Simulation summary

Calculations on thermal atomic layer deposition of Ru on Ru(0001) using Ru(EtCp)2 and O$_{3}$ (doses: 10 Pa for 2 s then 100 Pa for 10 s, with 5 s purges) with a mean-field microkinetic model on optB88-vdW//rev-vdW-DF2 (worse than guessing on published processes) (remark: this model missed its lab check; the model has no sink for the precursor's carbon, so any that stays limits growth; self-limited growth) yield a net Ru deposition per ALD cycle at 400 °C of 1.5 atoms/nm².
With a mean-field microkinetic model on r²SCAN+rVV10//rev-vdW-DF2 (worse than guessing on published processes), we obtain for thermal ALD of RuSi on Ru/Si-terminated CsCl-type RuSi(110) from Ru(Me-amd)2(CO)2, then SiH2I2 (doses: 10 Pa for 2 s then 100 Pa for 10 s, with 5 s purges, Me-amd: N,N'-dimethylacetamidinate) (remark: this model missed its lab check; growth from the precursor alone may be false; the model has no sink for the precursor's carbon, so any that stays limits growth; some by-products' volatility is assumed; saturation is unsure, as dense layers rebuild the surface; no growth of RuSi, with solid Si3N4 favoured; that may be false, as this functional puts deposition too far uphill; not yet steady) a net Ru deposition per ALD cycle at 100 °C of 0.0066 atoms/nm², a net Si deposition per ALD cycle at 100 °C of 0.010 atoms/nm², a net Ru deposition per ALD cycle at 300 °C of 0.020 atoms/nm² and a net Si deposition per ALD cycle at 300 °C of 0.030 atoms/nm².